DFT results

Ga3AlSe2S2 (space group P3m1), uniaxial [1-100] strain of +2.4%, laterally clamped by rev-vdW-DF2 => hole conductivity effective mass (directional harmonic mean) 0.353 m0, ΔE vs. the undeformed cell 3.765 meV per atom, stress along the uniaxial loading direction (positive for tension) 2.270 GPa
wurtzite cadmium selenide (space group P6_3mc), uniaxially strained by -2.4% along [1-100] by DFT-PBEsol => hole conductivity effective mass (directional harmonic mean) 0.157 m0, ΔE vs. the undeformed cell 2.109 meV per atom, stress along the uniaxial loading direction (positive for tension) -0.972 GPa [experiment: unstrained CdSe (P63mc): hole mass = 0.6 m_e (density-of-states)]
C4F6 (space group R-3m), at 6 GPa by HSE06+D3 (remark: doubtful) => hole conductivity effective mass (directional harmonic mean) 4.461 m0
C2H5N3O3 (space group Cc) by DFT (LDA) (remark: doubtful) => hole conductivity effective mass (directional harmonic mean) 3.591 m0